First-principles data

* cubic Ba2SbI (No. 225): HSEsol calculated least direct gap 1.39 eV, density 5.83 g/cm³, energy above competing phases 80 meV/atom
* Na2Co3Sb2O7 (P3): r²SCAN+U volume 15 Å³/atom
* orthorhombic MgCoH3 (No. 62): r2SCAN density 3.97 g/cm³, energy above competing phases 42 meV/atom, cohesive energy 2.90 eV/atom
* rhombohedral palladium(II) hexafluoroantimonate (No. 148): r²SCAN+rVV10 (remark: the magnetic order is undecided) net moment 0.0 μB/atom